Computed values

When a free-standing 1.1 nm thick (100) film of CoSi (P213) (20 atomic layers, both faces Co/Si-terminated and cut 0.87 Å above the next Co/Si layer, with 5.2 H atoms/nm² adsorbed in an ordered layer on the top face) is calculated with RPBE on rescaled r²SCAN geometries (remark: functionals differ widely on its moments), the largest atomic moment, m_max is 0.79 Bohr magnetons, the minimum local magnetic moment (negative if antiparallel to the largest) is -0.04 Bohr magnetons and the net total of the atom-resolved magnetic moments (21-atom cell) is 1.44 Bohr magnetons. When a free-standing 0.48 nm diameter [100] nanowire of Co (Fm-3m) (6 atoms per repeat) is calculated with r²SCAN on rescaled PBEsol geometries, the largest atomic moment, m_max is 2.02 Bohr magnetons, the minimum local magnetic moment (negative if antiparallel to the largest) is 1.93 Bohr magnetons and the net total of the atom-resolved magnetic moments (6-atom cell) is 11.94 Bohr magnetons.